crystal	system	theory	remark	result
dimerized Si0.5Ge0.5(100) (2×1) with one H adsorbed on every dimer atom	recoil ejection of H from the surface, recoil of the topmost H atom (1 H-Ge bond to the surface) at 50° to the outward normal, random open azimuth, 1.22 nm² supercell at 0 K	r²SCAN molecular dynamics	not checked against measurements; a weaker kick sends it skimming sideways, and might free it in the end	threshold energy for recoil ejection 3.94 eV; ratio of threshold recoil energy to frozen-atom removal energy 1.24
a-Al2O3 with OH (reconstructed) + 1.8 HF nm⁻²	recoil ejection of AlF2 from the surface, whole AlF2 group kicked along the outward surface normal, 2 Al–O bonds to the surface, group's Al atom 1.68 Å below the topmost atom, 1.11 nm² cell, 0 K	r²SCAN molecular dynamics	not checked against measurements; may be off, as the trajectory didn't conserve energy well; a learned potential made the glass; the threshold for a recoil of one of its atoms alone could be quite different	threshold recoil energy at which the Al leaves as Al2F2O(OH)2 18.3 eV
HBr-modified a-HfO2 (7.5 HBr per nm² added to the bare surface)	recoil ejection of Br from the surface, kick along the outward normal to the Br atom, which has no covalent bonds to the surface and lies 2.23 Å below the highest atom, 1.19 nm² cell at 0 K	r²SCAN molecular dynamics	not checked against measurements; it's an ion on the surface but leaves neutral, so this includes moving an electron; a learned potential made the glass	threshold energy for recoil ejection 5.16 eV; ratio of threshold recoil energy to frozen-atom removal energy 1.02
α-quartz SiO2(0001) with 9.7 geminal silanols per nm², then modified (added HCl: 4.2 per nm²)	recoil ejection of H2O from the surface, kick along the outward normal to the group H2O as a whole, which has 1 O-Si bond to the surface and whose O lies 3.30 Å below the highest atom, 1.44 nm² cell at 0 K	r²SCAN molecular dynamics	not checked against measurements; may be off, as the trajectory didn't conserve energy well; it probably has to squeeze past another atom; the threshold for a recoil of one of its atoms alone could be quite different	threshold energy for recoil ejection 6.91 eV; ratio of threshold recoil energy to frozen-atom removal energy 1.54
Si(111) with one H on every top Si atom and 1.7 per nm² of further H added	recoil ejection of H from the surface, H recoil perpendicular to and away from the surface, outermost site, 1 H–Si surface bond, cell area 1.15 nm², 0 K	r²SCAN molecular dynamics	this method missed its lab check on differences between elements' cohesive energies	threshold energy for recoil ejection 3.50 eV; ratio of threshold recoil energy to frozen-atom removal energy 1.01